Calculated properties

tetragonal Fe3Co3Pd (I4mm, tetragonal) by EAM (force field) -> volume per atom 12 Å³/atom
CsCuCdSeS (C2/m) by r2SCAN -> volume per atom 29 Å³/atom
MnFe2Pt8 (C2/m) by r2SCAN -> volume per atom 15 Å³/atom
tetragonal Pt2Ni (I4/mmm, tetragonal) by MACE-MPA-0 (machine-learned potential) -> volume per atom 14 Å³/atom
orthorhombic Pb3Sn2SeTe4 (Imm2, orthorhombic) by PBEsol -> volume per atom 31 Å³/atom
orthorhombic Ti3SiC (Pnma, orthorhombic) by r2SCAN+D3(BJ)-ATM -> volume per atom 13 Å³/atom
orthorhombic Sc2Cu2Sn (Cmmm, orthorhombic) by SevenNet-0 (machine-learned potential) -> volume per atom 18 Å³/atom
YPdAl (Pnma) by PBEsol -> volume per atom 19 Å³/atom